Simulation summary

[r2SCAN+D4] NH4GeBr3 (space group R3m): formation energy = -0.6 eV/atom
[r2SCAN+U] monoclinic Fe8Co3ZnO16 (space group #6): formation energy = -1.6 eV/atom